Computed values

When FeCoNi (I4mm) (+1% biaxial strain in the (100) plane) is calculated with SevenNet-0 (machine-learned potential), the ΔE vs. the undeformed cell is 1.034 meV/atom and the mean in-plane stress (negative in compression) is 1.480 GPa. When ZrWC₂ (P6̄m2) (+2.4% uniaxial strain along [1-100]) is calculated with SevenNet-0 (machine-learned potential), the ΔE vs. the undeformed cell is 4.736 meV/atom and the uniaxial stress (tension positive) is 5.520 GPa. When Ag2Se (Fm-3m) (+2.4% biaxial strain in the (001) plane) is calculated with PBEsol, the ΔE vs. the undeformed cell is 1.678 meV/atom and the mean in-plane stress (negative in compression) is 0.669 GPa. We ran CHGNet 0.3.0 (machine-learned potential) on ordered Ba₀.₅Ca₀.₅TiO₃ (Imm2) (+2% biaxial strain in the (100) plane) and found that its ΔE vs. the undeformed cell is 6.973 meV/atom and its mean in-plane stress (negative in compression) is 4.227 GPa. We ran PBEsol on Na₂PO₈Cl (P3) (+3% uniaxial strain along [0001]) and found that its ΔE vs. the undeformed cell is 0.675 meV/atom and its uniaxial stress (tension positive) is 0.259 GPa. When RuCo₃Ge₂Si₂ (Cm) (-1% biaxial strain in the (001) plane) is calculated with MACE-MPA-0 (machine-learned potential), the ΔE vs. the undeformed cell is 2.035 meV/atom and the mean in-plane stress (negative in compression) is -2.410 GPa. We ran PET-OMat-S (machine-learned potential) on KNi₂Se₂ (I4/mmm) (+0.8% biaxial strain in the (001) plane) and found that its ΔE vs. the undeformed cell is 0.245 meV/atom and its mean in-plane stress (negative in compression) is 0.226 GPa. We ran PET-OMat-S (machine-learned potential) on Ir₂TlPb₂ (P3̄m1) (+2.4% uniaxial strain along [0001], other dimensions held) and found that its ΔE vs. the undeformed cell is 4.079 meV/atom and its uniaxial stress (tension positive) is 2.324 GPa. When ordered Ge₀.₅₆₂₅Si₀.₄₃₇₅ (Pm) (+2.4% biaxial strain in the (100) plane, other dimensions held) is calculated with PBEsol (remark: doubtful), the ΔE vs. the undeformed cell is 14.63 meV/atom. We ran PBE on K₄PtNiH₄ (P4/mmm) (-2% uniaxial strain along [110]) and found that its ΔE vs. the undeformed cell is 0.937 meV/atom and its uniaxial stress (tension positive) is -0.745 GPa. We ran LDA on Cs₂HgF₄ (I4/mmm) (+1.5% biaxial strain in the (001) plane) and found that its ΔE vs. the undeformed cell is 1.666 meV/atom and its mean in-plane stress (negative in compression) is 0.812 GPa. We ran SevenNet-0 (machine-learned potential) on RuCo2NiSi8 (C2/m) (-0.5% biaxial strain in the (010) plane) and found that its ΔE vs. the undeformed cell is 0.156 meV/atom and its mean in-plane stress (negative in compression) is -0.375 GPa.